First-principles data

Q: What does HSE06 give for the (001) surface of BaPt$_4$Si$_4$ in I4/m, No. 87 (film 9.2 angstroms in thickness)?
A: The work function is 4.07 eV.

Q: What does PBEsol give for the (001) surface of V6Mo2Mn in C2/m (6.3 Å film)?
A: The work function is 3.63 eV.

Q: What does PBEsol give for a (010) film of Mg3Ga2Al (about 7 Å thick ({001} on the underlying tetragonal axes), with In for the outermost Mg)?
A: The work function is 4.19 eV.

Task: estimate the r2SCAN result for the (010) surface of Ca$_2$PdAu in P2$_1$/m, No. 11 (film 4.5 angstroms in thickness).
Answer: work function 3.12 eV

Task: estimate the HSE12 result for a thin film exposing the (001) face of Pt$_6$Cu$_5$Sb (~12 Å thick, indexed on the ordered crystal's axes).
Answer: work function 5.05 eV

Task: estimate the LDA result for the (110) surface of Pd$_8$Cu in I4/mmm, No. 139 (film 11.5 angstroms in thickness).
Answer: work function 5.41 eV

Task: estimate the r2SCAN+D3(BJ)-ATM result for the (11$\bar{2}$0) surface of ordered Hf$_{0.5}$Zr$_{0.5}$Cu$_3$ in R$\bar{3}$, No. 148 (film 3.7 angstroms in thickness).
Answer: work function 4.69 eV

Q: What does PBEsol give for a thin film exposing the (11$\bar{2}$0) face of MgIr$_2$Zn$_6$ (t$_{film}$ ≈ 7 Å, surface ∥ parent {10-10}_hex, Cd replacing the outermost Zn)?
A: The work function is 4.19 eV.

Task: estimate the r2SCAN result for the (110) surface of Heusler TiPd2Sn in Fm-3m (4.5 Å film).
Answer: work function 4.25 eV

Q: What does LDA give for the (101) surface of Zr$_4$NiP in P4/mcc, No. 124 (film 8.1 angstroms in thickness)?
A: The work function is 3.15 eV.

Q: What does LDA give for the (101) surface of V$_4$MoMn$_5$ in P4/mmm, No. 123 (film 11.2 angstroms in thickness)?
A: The work function is 3.68 eV.

Task: estimate the PBEsol result for the (010) surface of Pd$_4$Te in Fdd2, No. 43 (film 13.2 angstroms in thickness).
Answer: work function 4.68 eV

Q: What does HSE06 give for a thin film exposing the (10$\bar{1}$0) face of Ni$_2$Zn$_2$Ge (roughly 14 angstroms thick, using the ordered phase's crystallographic axes, outermost nickel atoms replaced by cobalt) (remark: doubtful)?
A: The work function is 3.97 eV.

Q: What does r2SCAN+D3(BJ)-ATM+SOC give for the (010) surface of Y$_2$IrSi in Amm2, No. 38 (film 6.2 angstroms in thickness)?
A: The work function is 3.65 eV.

Task: estimate the PBEsol result for a (100) film of Sr2Ni3 (about 8 Å thick, with Ba for the outermost Sr).
Answer: work function 2.40 eV

Task: estimate the r2SCAN+SOC result for the (110) surface of VMo$_3$ in Fm$\bar{3}$m, No. 225 (film 6.5 angstroms in thickness).
Answer: work function 4.76 eV

Q: What does PBEsol give for the (110) surface of Pd$_4$Cu in I4/mmm, No. 139 (film 7.7 angstroms in thickness)?
A: The work function is 5.19 eV.

Q: What does PBEsol give for the (001) surface of ScNbB$_3$ in Cmcm, No. 63 (film 7.8 angstroms in thickness)?
A: The work function is 3.84 eV.

Q: What does r2SCAN give for the (11-20) surface of AgSn2Sb in R-3m (8.4 Å film)?
A: The work function is 4.30 eV.

Q: What does HSE06 give for the (11$\bar{2}$0) surface of ordered Zr$_{0.5}$Ti$_{0.5}$B$_2$ in P6/mmm, No. 191 (film 6.2 angstroms in thickness)?
A: The work function is 4.29 eV.

Q: What does HSE06 give for the (10$\bar{1}$0) surface of KTl in P6$_3$/mmc, No. 194 (film 13.9 angstroms in thickness) (remark: doubtful)?
A: The work function is 2.35 eV.

Q: What does r2SCAN give for the (010) surface of Zn$_2$SnAs$_3$ in Cc, No. 9 (film 18.3 angstroms in thickness)?
A: The work function is 5.49 eV.

Task: estimate the HSE06 result for the (010) surface of TaRuSi in Pnma, No. 62 (film 7.7 angstroms in thickness).
Answer: work function 4.72 eV

Task: estimate the HSE06 result for a thin film exposing the (11$\bar{2}$0) face of MoRuGe (~8 Å thick, indexed on the ordered crystal's axes).
Answer: work function 4.56 eV